First-principles data

PBE0-D3(BJ) predicts that the gas-phase reaction Ga(NMe2)2(OH) → Ga(NMe2)(OH) + NMe2 (remark: not checked against measurements) has a bond dissociation energy at 298 K (as an enthalpy) of 285.3 kJ mol⁻¹ and a reaction entropy change at 298 K, 1 bar of 185 J/(mol K). rev-vdW-DF2 predicts that the band of the O-H stretch of weakly hydrogen-bonded OH bonded to Sn (6 modes per cell) on hydroxylated rutile SnO2(110), with 4.7 terminal OH and 4.7 bridging OH per nm² (A_cell = 1.3 nm²) has an avg. bond length (stretching bonds) of 0.980 Å. rev-vdW-DF2 gives a 4-atom Ni cluster on bare monoclinic HfO2(-111) (lowest form found, unreacted with the surface) (remark: the same calculation in r2SCAN+rVV10 missed its lab check; rests on an intact structure that is metastable against reacting with the surface) an energy released per atom when isolated adatoms aggregate into the cluster (positive if exothermic) of 1.31 eV and a detachment energy of one atom to an isolated adatom of 2.01 eV. optB88-vdW//rev-vdW-DF2 gives the loss of one H atom from adsorbed WHBr to the W(110) surface, leaving WBr* and H* (remark: this method puts whole depositions too far uphill) an energy change of the surface reaction, each species adsorbed on its own of 0.20 eV. DD-r2SCAN gives N on O's site in wurtzite ZnO in P63mc (net spin 1 μB at charge 0 and 0 μB at charge -1) (remark: this level is far from its measurements; such values missed their lab check) a lattice relaxation energy in charge state 0, starting from the relaxed structure of charge state -1 of 0.75 eV, a Huang–Rhys S of the final charge state 0 after a vertical transition at the geometry of charge state -1 of 21, an effective vibrational energy ħΩ of the charge 0 state along the 0/-1 configuration coordinate of 29 meV, a lattice relaxation energy in charge state -1, starting from the relaxed structure of charge state 0 of 0.88 eV, a Huang–Rhys S of the final charge state -1 after a vertical transition at the geometry of charge state 0 of 22 and an effective vibrational energy ħΩ of the charge -1 state along the 0/-1 configuration coordinate of 36 meV. harmonic transition-state theory on r2SCAN+rVV10//rev-vdW-DF2 predicts that the dissociation of adsorbed CH3C(CH2)O into adsorbed CH3C(CH)O and H on the N/Ti-terminated TiN(100) surface (remark: the same calculation in rev-vdW-DF2 missed its lab check on barriers) has a log10 of the forward rate coefficient in s⁻¹ at 200 °C of -0.6, a log10 of the forward rate coefficient in s⁻¹ at 300 °C of 1.7, a log10 of the forward rate coefficient in s⁻¹ at 400 °C of 3.3 and a 300 °C reverse rate constant per site at unit coverages, log10(k/s⁻¹) of 8.5. DD-PBE0 gives N occupying the oxygen site in amorphous 5:1:6 In-Ga-Zn oxide (site bonds in the undoped host: Ga–O 1.82 Å, Zn–O 1.85 Å, In–O 2.06 Å, EF = E_VBM + Eg, atomic references ½N2 and ½O2) (remark: a learned potential made the glass; not checked against measurements, and a related check on crystals missed; a single hole may be bound too weakly; one site in one model) a formation energy in charge state 0 of 4.48 eV. a collision-limit estimate on ωB97M-V//PBE0-D3(BJ) with Lindemann falloff predicts that the gas-phase reaction SiH3CH3 → SiH2CH3 + H (remark: not checked against measurements) has a common logarithm of an upper bound to k in s⁻¹ at 300 °C, N2 bath gas at 100 Pa of -18.4. CCSD(T) with measured sublimation enthalpies and rev-vdW-DF2's formation energy of the solid gives the reaction Ni(acac)2(g) + 2/3 Si3H8(g) → NiSi2(s) + 3 C2H2(g) + 4 CO(g) + 20/3 H2(g) (acac: acetylacetonate) a ΔH(298 K) of reaction of 8.44 eV. r2SCAN ΔSCF on r2SCAN+rVV10 geometries gives an O atom (bonded to C and Ti; one of 4 alike) of intact adsorbed Ti(OEt)4 on silanol-terminated SiO2 (α-cristobalite, (101) face) with 4.9 single ≡Si–OH sites per nm² (at a coverage of 0.61/nm²) (remark: its lab check passed, but had no case like this) an O 1s binding energy (referenced to the vacuum level of the adsorbate-free surface, calibrated to one measured line) of 536.62 eV, an O 1s relative binding energy (substrate line set to zero) of -1.36 eV, an O 1s initial-state shift vs. the substrate line of -0.54 eV and a relaxation contribution to the O 1s chemical shift with respect to the substrate peak of -0.82 eV. PBEsol predicts that the band of the rock of CH3 bonded to C (mixed with the C-C stretch of CH3 bonded to C; the 3rd highest in wavenumber of 3 such; 3 modes per cell) at the reacting site after the step AsH2C(CH3)3(g) → AsHC(CH3)3* + H* (at two bonded surface atoms (bare Al and bare As)) on clean AlAs(110) (A_cell = 1.4 nm²) (remark: not checked against measurements; the product may have lower forms; rough, from few k-points) has an in-plane infrared intensity Ix + Iy per cell of 1.8 km/mol. ωB97M-V/SMD//B3LYP-D4 with no outer waters gives the [Cu(C2HO4)(H2O)2] species in an aqueous medium (roughly seesaw, singlet, ligand bound by 2 carboxyl O, protonated at carboxyl O; ligand, in any protonation state: oxalate) a Cu partial atomic charge (IAO) of 0.74 e, an intrinsic atomic orbital charge on the oxalate ligand of -0.87 e, an average IAO charge per water ligand of 0.06 e and an IAO charge on the most positive H of 0.438 e. ωB97M-V//ωB97X-D3(BJ) gives the gas-phase dissociative electron attachment e⁻ + TMCTS → C4H15O4Si4⁻ (SMILES C[Si]1O[SiH](C)O[SiH](C)O[SiH](C)O1) + H (parent molecule: 2,4,6,8-tetramethylcyclotetrasiloxane) (remark: not checked against measurements) a reaction threshold energy from thermochemistry at 0 K of 2.46 eV. LAK on r2SCAN geometries gives an H atom (neighbours Zn at 1.64 Å (which has 3 O), In at 2.33 Å (5 O); nearest O at 2.73 and 2.73 Å) at an O vacancy holding one H (charge +1; as H on metal; the missing O was bonded to 2 In and 2 Zn; nearest metals Zn at 1.7 Å, In at 2.5 Å, In at 2.7 Å, Zn at 2.8 Å and Ga at 3.1 Å) in non-crystalline In–Ga–Zn oxide with [In]:[Ga]:[Zn] = 5:1:3 (remark: such values missed their lab check, which had only other elements; a learned potential made the glass; includes a lasting rearrangement of the glass) a ²H quadrupole coupling constant C_Q of 0.048 MHz and a ηQ of 0.02. transition-state theory on r2SCAN+rVV10 gives the reaction [C2H3O2]* + WF6 → F* + [C2H3O2]WF5 at a full inhibitor layer of acetic acid (bound by AcOH + NH2* → C2H3O2* + NH3; 4.3 per nm²), less one molecule per cell, on a-Si3N4 with 4.3 NH2/nm² and 4.3 NH/nm² (supercell area 1.16 nm², p_gas = 10 Pa) (remark: not checked against measurements; a higher saddle may lie on the way; an unconfirmed saddle; its edge-sharing tetrahedra may be unusually reactive; one patch of a glass that a learned potential made; the slab has a lower form; with estimated vibrations) a log10(ν / s⁻¹) of the reaction out of the adsorbed state at 400 °C of 13.3 and a log k (base 10, k in s⁻¹) for the surface reaction from the adsorbed state at 400 °C of 0.4. HSE06 gives hydrogen interstitial (H_i) in a-InGaZnO4 quenched at a rate of 3 K/ps (sample #3 (168 atoms), Fermi level at the CBM, relative to ½H2) (remark: a learned potential made the glass; the activation energy is too high, to judge by measurements) an E_f + Em (lowest formation energy, long-range migration barrier), q = +1 of 0.28 eV.